Calculated properties

We ran DFT (r2SCAN) on an Ir-for-Ta substitution in tetragonal Ta4N3 (I4/mmm, No. 139) (vacancy-ordered rock-salt structure, the lowest of the inequivalent sites) (remark: not checked against measurements; the ideal crystal is unstable in this method) and found that its heat of solution of iridium (references: bulk Ir and bulk Ta) is 2.58 eV.
We ran ωB97M-V/C-PCM//B3LYP-D4 on NH3-assisted hydrolysis of the Si–N bond in the silicon nitride cluster model Si(NH2)(OH)2-NHSiH3 in aqueous solution (3 further explicit waters, etchant at 1 mol/L, associative path) (remark: this method missed its lab check) and found that its ΔG_TS4 relative to the sum of the isolated reactants (H transfer, T = 25 °C) is 48.6 kJ mol⁻¹, its Gibbs free energy of the fourth intermediate (adduct) relative to the separated reactants at 25 °C is 29.8 kJ mol⁻¹ and its product-complex free energy at 25 °C, referenced to the free reactants is 1.6 kJ mol⁻¹.
We ran hybrid DFT (HSE06) on a Si-for-Ga substitution paired with the Ga vacancy in zinc-blende GaAs (F-43m, No. 216) (charge -1, spin 1/2, about C1 symmetry, nucleus: As with 4 Ga at 2.45 to 2.48 Å, 4.08 Å from the atom with the most spin) (remark: the isotropic part lacks core polarization; in a test radical the isotropic part was over 25% off the all-electron value) and found that its smallest-magnitude principal value of the ⁷⁵As hyperfine tensor is 1.74 MHz, its ⁷⁵As principal hyperfine coupling constant of intermediate magnitude is 2.55 MHz and its largest-magnitude principal value of the ⁷⁵As hyperfine tensor is 52.9 MHz.
When a La-for-Zr substitution paired with a N-for-O substitution in baddeleyite (ZrO2) (charge 0, at a 4-fold site of O, C1 symmetry, local vibrational mode: the only one, mainly a stretch of O-N) is calculated with HSE06 at r2SCAN's lattice (remark: its lab check passed, but had no case like this; may lie within the host's longitudinal optical band), the harmonic frequency is 895 cm-1.
We ran G0W0@ωB97X-D3(BJ)//ωB97X-D3(BJ) on gaseous Pt(MeCp)Me3 (name: trimethyl(methylcyclopentadienyl)platinum) (remark: not checked against measurements) and found that its ionization energy of occupied level 19, counted from the highest, degenerate levels grouped is 21.9 eV, its ionization energy of occupied level 20, counted from the highest, degenerate levels grouped is 22.6 eV, its ionization energy of occupied level 21, counted from the highest, degenerate levels grouped is 24.1 eV and its ionization energy of occupied level 22, counted from the highest, degenerate levels grouped is 27.3 eV.
We ran RPBE on a palladium adatom on nickel (100) and found that its shortest distance to an Ni atom at the most stable adsorption site is 2.52 Å, its adsorption height at the most stable site, measured from the clean surface's topmost atom is 1.78 Å, its Bader charge in the ground-state adsorption site is -0.22 e and its absolute Hirshfeld spin moment of the adatom at its most stable site is 0.25 Bohr magnetons.
We ran rev-vdW-DF2//r2SCAN+rVV10 on the reaction O-H* + SiCl4 → O-SiCl3* + HCl (first ligand exchange) on chlorinated α-Al2O3(0001), with 5.1 terminal Cl and 5.1 bridging OH per nm² (1.37 nm² cell) (remark: r2SCAN+rVV10 missed its lab check on barriers) and found that its forward barrier from the adsorbed state is 2.83 eV, its transition state energy E_TS referenced to the non-interacting reactants is 2.60 eV, its reverse barrier from the adsorbed products is 0.98 eV and its maximum rise in energy from any state to a later one on the full reaction and desorption profile is 2.83 eV.
When a threefold-coordinated C atom (Si_3≡C•) near the interface of SiO2 on polar 4H-SiC faces (0.8 Å into the 4H-SiC from interface 2, the C face, (000-1), of 4H-SiC against SiO2, total charge +1, reaction: among the atoms of C-H + H in a bond of the channel, a step that breaks C-H and Si-H and forms C-H and C-Si) is calculated with HSE06 + transition-state theory with a kT/h prefactor (remark: one path at one site in one model; a more direct path may be much lower; this method missed its lab check), the log10 of the forward rate constant (s⁻¹) from the ZPE-corrected barrier at 125 °C is 3.3 and the log10 of the forward rate constant (s⁻¹) from the ZPE-corrected barrier at 400 °C is 7.4.
When 1,1,1,5,5,5-hexafluoro-4-hydroxypent-3-en-2-one on clean Al(111) (coverage 0.91 per nm², intact) is calculated with r2SCAN+rVV10, the shortest bond from adsorbate C to surface Al is 2.16 Å, the shortest bond from adsorbate O to surface Al is 1.80 Å, the largest Δr(C–O) upon adsorption is 0.189 Å, the largest change in carbon-carbon bond length on adsorption is 0.114 Å and the largest Δr(O–H) upon adsorption is -0.040 Å.
We ran PBEsol on HSE06 geometries on a Ge dangling bond (backed by three O) (charge 0; spin moment 1 μB; 3.6 Å into the amorphous GeO2 from the interface; nearest its centre are Ge at 0.0 Å, O at 1.7 Å and O at 1.8 Å) in a stack of GeO2 on Ge(001) (remark: atoms' shifts narrowly missed their lab check; one small model of the interface) and found that its initial-state ΔBE(O 1s) due to the defect (avg. of 2 atoms, 4.0 Å from defect center) is 0.01 eV.
When the reaction O-H* + Ti(OMe)4 → O-Ti(OMe)3* + MeOH (first ligand exchange) on hydroxylated anatase-phase TiO2 (001), terminal OH site density 4.7 per nm² (1.28 nm² cell) is calculated with RPBE//r2SCAN+rVV10 (remark: not checked against measurements), the adsorption energy before reaction (negative if bound) is 0.43 eV, the ΔE_rxn from the separated reactants to the separated products is 0.18 eV, the E(separated products, best site found) − E(separated reactants) is 0.17 eV, the energy of reaction from isolated reactants to adsorbed products, before any product desorbs is 0.79 eV and the desorption energy of the gaseous product is -0.61 eV.
We ran optB88-vdW on rev-vdW-DF2 geometries on an ordered monolayer of the carboxylic acid C7H6O2 (R-COOH → RCOO* + H*, R = phenyl, H* on a surface anion) on unfunctionalized RuO2(110) (remark: this kind of calculation missed its lab check; r2SCAN+rVV10's magnetism here may be an artefact; at one density or more, not every molecule is bonded to the surface; at one density or more, protons moved, so the layer isn't quite the equation's product; at one density or more, without spin, though the layer may be magnetic) and found that its optimal packing density among 2.55, 3.4 and 5.1 (lowest energy per molecule) is 2.55 molecules/nm².
When the O atom (of those within 4 Å) whose 1s level changes most at interstitial H (charge -1) in amorphous phase of In-Ga-Zn-O with 5:1:3 cation stoichiometry is calculated with LAK ΔSCF on r2SCAN geometries (remark: not checked against measurements; a learned potential made the glass; without the cell's charged background, about 0.2 eV higher per unit of positive charge; some sites include a lasting rearrangement of the glass; most sites probably have a lower form), the O 1s ⟨ΔE_b⟩ over 24 sites (zero at the mean O binding energy of the film without defects) is -0.40 eV, the ΔBE(O 1s) relative to the O mean in the defect-free film (min of 24 sites) is -0.94 eV, the O 1s BE shift vs. the defect-free film's O mean (highest of 24 sites) is 0.41 eV, the mean O 1s binding-energy shift of the 3 sites coordinated by 2 In and 1 Zn, referenced to the mean for O in the defect-free film is -0.66 eV, the mean O 1s binding-energy shift of the 5 sites coordinated by 2 In and 2 Zn, referenced to the mean for O in the defect-free film is -0.53 eV and the mean O 1s binding-energy shift of the 3 sites coordinated by 3 In and 1 Zn, referenced to the mean for O in the defect-free film is -0.70 eV.
We ran r2SCAN+rVV10 on In-substituted BaTiO3 perovskite (2 In replacing Ti, 1 O vacancy, 8-f.u. cell) (lowest arrangement found, stress-free, space group P1, pseudocubic axes a ≤ b ≤ c) (remark: not checked against measurements; includes local shifts around the defects) and found that its site-averaged Ti polar displacement δ_a is 0.099 Å, its mean Ti polar displacement along the b axis is 0.098 Å, its mean Ti polar displacement along the c axis is 0.042 Å and its P_ionic from formal oxidation states is 14.3 μC cm⁻².
When a freestanding Hf0.5Zr0.5O2 membrane with (101) faces and 8 cation layers, derived from the polar oIII polymorph (Pca2_1) (polar axis c, Hf and Zr in alternate planes, with 1 NH3 taken up on each face per 37 Å² cell) is calculated with r2SCAN+rVV10 (remark: not checked against measurements; includes the effect of the field from its faces' net charge; it may have no barrier to the lower form; only metastable), the surface excess stress per side of the slab, parallel to the 5.04 Å cell axis (negative if compressive) is -2.93 N/m, the excess stress per surface transverse to the 5.04 Å cell edge (positive values tensile) is 1.11 N/m and the absolute in-plane excess shear stress per surface parallel to the 5.04 Å cell edge is 0.50 N/m.
When the band of the bend of OH bonded to Hf and Ru (mixed with the antisymmetric Ru-C stretch of CH bonded to two C and Ru; the lower in wavenumber of 2 such; one mode per cell) at the reacting site after the step O-H* + Ru(EtCp)(dmpd) → O-Ru(EtCp)* + Hdmpd (dmpd = 2,4-dimethylpentadienyl) on hydroxylated (-111)-oriented monoclinic HfO2 surface with 2.3 × 10¹⁴ terminal and 2.3 × 10¹⁴ bridging OH per cm² (1.3 nm² cell) is calculated with rev-vdW-DF2 (remark: not checked against measurements; the product may have lower forms), the I_IR per cell (E ⊥ surface) is 8.1 km/mol.
When the reaction 1/2 Br2(g) → Br(surface) on Br-covered InP(110) at a coverage of 12.2 Br atoms/nm², starting from the clean surface (1.47 nm² cell) is calculated with (RPA+rSE)@PBEsol//r2SCAN+rVV10 (remark: r2SCAN+rVV10 missed its lab check on metals; a rebuilt layer, which a real surface needn't reach), the cumulative average reaction energy up to this coverage, starting from zero is -1.38 eV.
When the reaction Al(N(CH3)2)3* → Al(N(CH3)2)2* + N(CH3)2* on Al-terminated θ-CuAl2(001) precovered with 2.2 hfac per nm² (1.83 nm² cell, hfac: hexafluoroacetylacetonate) is calculated with harmonic transition-state theory on optB88-vdW//rev-vdW-DF2 (remark: the same calculation in rev-vdW-DF2 missed its lab check on clean surfaces' barriers; the surface itself rearranges; the layer rearranges into a higher form than its reference, and a lower one may exist; the layer has a lower arrangement that the search missed; the search may have missed a lower arrangement of the layer; may be too fast, as any rise to the separated fragments isn't counted), the log10 of the forward rate constant in s⁻¹ at 200 °C is -5.6, the log10 of the forward rate constant in s⁻¹ at 300 °C is -2.4 and the log10 of the forward rate constant in s⁻¹ at 400 °C is -0.2.
We ran rev-vdW-DF2 on the reaction Ru(C2H5)Cp(CO)2* → Ru(C2H5)(CO)2* + (Cp)* on Ru(0001) precovered with 7.5 CO per nm² (1.59 nm² cell) (remark: this method missed its lab check on clean surfaces' barriers; DFT didn't follow the whole path; the clean surface's value is doubtful; it binds differently on the clean surface) and found that its TS energy shift, covered minus clean surface, gas-referenced is 1.44 eV.
We ran harmonic transition-state theory on rev-vdW-DF2 on Mo(NH3)(PF3)2_ads → Mo(PF3)2_ads + NH3_ads on Mo2N(001) (β phase, Mo/N surface termination) (remark: this method missed its lab check on barriers) and found that its log10 of the forward rate constant in s⁻¹ at 200 °C is 5.6, its log10 of the forward rate constant in s⁻¹ at 300 °C is 7.0 and its log10 of the forward rate constant in s⁻¹ at 400 °C is 7.9.
When C at the coincidence interface of Ir(111) with N-terminated WC-type TaN(0001) (substituting on the most open Ir site, one solute atom per 1.02 nm², matched at 16:13 surface cells, rotated by 13.9°, TaN strained by 2.7% and 2.7%) is calculated with DFT (r2SCAN) (remark: not checked against measurements; an idealized interface, with no sites tried inside the TaN; the solute relaxes over 1 Å off that site), the impurity segregation energy, bulk Ir interstitial site as zero (negative = exothermic segregation) is -2.02 eV.
When the reaction [Au(C2H7NO)(H2O)]⁺(aq) ⇌ [Au(C2H7NO)(OH)](aq) + H⁺(aq) (ligand, in any protonation state: ethanolamine) is calculated with ωB97M-V/C-PCM//B3LYP-D4 with no outer waters and a literature proton hydration energy (remark: the same calculation in ωB97M-V/SMD missed its lab check), the dissociation constant (pKa, 25 °C) is 2.5.
We ran PBEsol on rescaled r2SCAN geometries on C bound to the Mo vacancy in hexagonal MoP (P-6m2, No. 187) (C next to 3 P and 1 Mo, including the vacancy's formation, C taken from CH4 with release of H2, removed Mo referred to the pure element) (remark: not checked against measurements) and found that its solution energy without ZPE correction is 5.82 eV and its dissolution energy with r2SCAN zero-point correction is 5.30 eV.
We ran r2SCAN+rVV10 on a surface Cu atom (bonded to 9 Cu, and to Ga of the adsorbate; level with the adsorbate-free surface's top heavy atom; one of 2 alike) beside reacted GaI3 (split into GaI (on Cu) and 2 × I (on Cu)) on adsorbate-free Cu(111) (coverage 1.14 per nm²) (remark: other products may be lower) and found that its minimum bond distance r_min(Cu–Cu) is 2.46 Å, its longest Cu–Cu bond length is 2.54 Å and its surface–adsorbate Cu–Ga bond length is 2.49 Å.